DFT results

HSE06 + one-dimensional multiphonon theory gives a silicon substitutional on gallium neighboring hydrogen in an interstitial position in α-GaN (total magnetic moment 1 μB for q = +1 and 0 μB for q = 0) (remark: one charge is never the lowest (negative U); the pair isn't bound at some charges; such values missed their lab check badly, and real capture can be far faster) a direct multiphonon capture cross-section at 300 K (electron capture at charge +1) of 5.4e-14 cm², a direct multiphonon capture cross-section at 150 K (electron capture at charge +1) of 7.1e-14 cm², a direct multiphonon capture cross-section at 450 K (electron capture at charge +1) of 5.5e-14 cm², a direct multiphonon capture coefficient at 300 K (electron capture at charge +1) of 1.4e-06 cm³/s and an activation energy of the capture cross-section near 300 K (electron capture at charge +1) of 0.00 eV.

HISS + one-dimensional multiphonon theory with HSE06 coupling predicts that a tin substitutional on hafnium neighboring hydrogen in an interstitial position in monoclinic HfO2 (P2_1/c, No. 14) (M_tot = 0 μ_B at q = -1, M_tot = 1 μ_B at q = -2, metastable state at q = -1) (remark: one charge is never the lowest (negative U); the pair isn't bound at some charges; from an extrapolated curve; such values missed their lab check badly, and real capture can be far faster) has a direct multiphonon capture cross-section at 300 K (electron capture at charge -1) of 1e-16 cm².

HSE06 + one-dimensional multiphonon theory predicts that a chromium substitutional on tin in tetragonal rutile SnO2 (total magnetic moment 2 μB for q = 0 and 3 μB for q = -1) (remark: other routes probably dominate; such values missed their lab check badly, and real capture can be far faster) has a direct multiphonon capture cross-section at 300 K (electron capture at charge 0) of 2.9e-19 cm², a direct multiphonon capture cross-section at 150 K (electron capture at charge 0) of 3.9e-19 cm², a direct multiphonon capture cross-section at 450 K (electron capture at charge 0) of 2.6e-19 cm², a direct multiphonon capture coefficient at 300 K (electron capture at charge 0) of 7.2e-12 cm³/s, an activation energy of the capture cross-section near 300 K (electron capture at charge 0) of -0.01 eV and a direct multiphonon capture cross-section at 300 K (hole capture at charge -1) of 1.9e-15 cm².

HISS + one-dimensional multiphonon theory with HSE06 coupling predicts that Pt on Ti's site in rutile TiO2 (P42/mnm) (net spin 0 μB at charge 0 and 1 μB at charge -1) (remark: depends on the cell's size; from an extrapolated curve; such values missed their lab check badly, and real capture can be far faster) has a direct multiphonon capture cross-section at 300 K (electron capture at charge 0) of 7.9e-16 cm².

r²SCAN + one-dimensional multiphonon theory with HSE06 coupling predicts that a carbon substitutional on oxygen neighboring a fluorine substitutional on oxygen in alpha-quartz SiO2 (total magnetic moment 1 μB for q = 0 and 0 μB for q = -1) (remark: other routes probably dominate; such values missed their lab check badly, and real capture can be far faster) has a direct multiphonon capture cross-section at 300 K (hole capture at charge -1) of 3e-23 cm².